Formula  Case  Method  Remark  ¹⁷O quadrupole coupling C_Q (eQV_zz/h) [MHz]  Electric field gradient asymmetry parameter
low-density a-InGaZnO₄ (ρ = 5.24 g/cm³)  O atom (bonded to 1 Ga and 3 Zn; 2.90 Å from the defect) at an O vacancy holding one H (charge +1; as H on metal; the missing O was bonded to 2 Ga and 1 Zn; nearest metals Ga at 1.8 Å, Ga at 1.9 Å, Zn at 2.6 Å, Zn at 3.0 Å and Zn at 3.2 Å)  r²SCAN  such values missed their lab check; a learned potential made the glass  2.44  0.45